DFT results

monoclinic AgHgSbS3 [Cc] by DFT-LDA => harmonic average of the effective mass of holes over crystal directions 0.405 m₀
Ga2Al3SbAs4 [I-4m2] by GGA-PBEsol => harmonic average of the effective mass of holes over crystal directions 0.154 m₀
monoclinic Ga2Al2PAs3 [Cm] by GGA-PBE => harmonic average of the effective mass of holes over crystal directions 0.187 m₀
high quartz (SiO2) by DFT-LDA (remark: doubtful) => harmonic average of the effective mass of holes over crystal directions 2.876 m₀
Ga2SeS, sheet by GGA-PBE (remark: doubtful) => harmonic average of the effective mass of holes over crystal directions 2.399 m₀
trigonal Ga4SeS3 [P3m1], +1.5% biaxial strain in the (0001) plane, other dimensions held by DFT-LDA => harmonic average of the effective mass of holes over crystal directions 0.278 m₀
tetragonal Sc4InN5 [I4/mmm] by mBJ (remark: doubtful) => harmonic average of the effective mass of holes over crystal directions 0.429 m₀
tetragonal InHF2 [P4/mmm], on the lattice of ScHF2 by r2SCAN meta-GGA => harmonic average of the effective mass of holes over crystal directions 0.602 m₀